DFT results

Q: What does HSE06 give for IrPTe in P21/c?
A: The calculated smallest direct gap is 1.685 eV and the hole mass (harmonic mean over directions) is 0.329 m_e.

Task: estimate the PBEsol result for a (11-20) film of Pt2NiAg (about 8 Å thick, with Zn for the outermost Ag).
Answer: work function 4.88 eV

Task: estimate the r2SCAN result for Zn_Ga (site 3 of 7) in Mg3Ga13 in Amm2 (1 out of 26).
Answer: density of states within about 0.4 eV of the Fermi level 0.339 states/eV per atom

Task: estimate the HSE06 result for Te substituting for P (4-fold site) in Y2Ir4CuP3 in P-4m2 (1 in 12) (remark: doubtful: the average over energy may be far from the value at the Fermi level itself, and can even change the other way).
Answer: density of states within about 0.4 eV of the Fermi level 0.237 states/eV per atom

Q: What does r2SCAN+rVV10 give for Ti_Pb in α-lead(II) oxide (1 out of 16)?
A: The lattice constant a is 3.970 Å, the lattice constant c is 4.948 Å, the mean distance from the doped site to its 4 nearest neighbours is 1.939 Å and the change in volume per atom is -1.683 %.

Q: What does PBEsol+DMFT give for Sb_V in VPt2S6 in P-3m1 (1 out of 4)?
A: The largest lasting moment of a d shell in the paramagnet is 1.049 μB and the largest instantaneous moment of a d shell is 2.001 μB.

Task: estimate the PBEsol result for a neutral C vacancy in Y4CSn2 in I4/mmm (35-atom cell) (remark: doubtful).
Answer: net spin moment of the cell 0.458 μB and largest spin moment on one atom 0.027 μB

Task: estimate the LDA result for W2Se3Te in Pmm2.
Answer: calculated widest gap near the Fermi level 0.935 eV and calculated gap between filled and empty levels 0.935 eV

Task: estimate the PBEsol+D3(BJ) result for BaSr2Ca4 in P3m1.
Answer: density of states within about 0.4 eV of the Fermi level 1.446 states/eV per atom

Task: estimate the r2SCAN+D3(BJ) result for Te_Se (site 4 of 4) in Mo2RuSe4 in P-1 (1 out of 16).
Answer: substitution energy 0.69 eV

Q: What does PET-OMat-S (machine-learned potential) give for ZrMn6AlInSn4 in P-6m2?
A: The shear modulus (Hill average) is 65.60 GPa, the Young's modulus (Hill average) is 156.2 GPa, the elastic constant C11 is 175.8 GPa, the elastic constant C12 is 41.94 GPa, the elastic constant C13 is 27.80 GPa and the elastic constant C33 is 211.7 GPa.

Task: estimate the optB88-vdW result for V_Ge⁰ (site 2 of 2) in Mo12PtGe3 in Pmmm (32-atom host supercell).
Answer: density of states within about 0.4 eV of the Fermi level 0.606 states/eV per atom

Q: What does MACE-MPA-0 (machine-learned potential) give for Cd substituting for Ag in Ni3AgCu4 in Pmm2 (1 in 4)?
A: The substitution energy is -0.21 eV.

Task: estimate the vdW-DF2 result for Bi substituting for Ge in Zn2GeO4 in I41/amd (1 in 4).
Answer: substitution energy 2.08 eV

Q: What does r2SCAN give for Ti substituting for Y (next to 6 Se) in Y4Se3S in Pm-3m (1 in 16) (remark: doubtful: the average over energy may be far from the value at the Fermi level itself, and can even change the other way)?
A: The density of states within about 0.4 eV of the Fermi level is 0.515 states/eV per atom.

Q: What does LDA give for a neutral Ga vacancy (6-fold site) in ZnGa5O8 in I-4m2 (28-atom cell)?
A: The density of states within about 0.4 eV of the Fermi level is 0.329 states/eV per atom.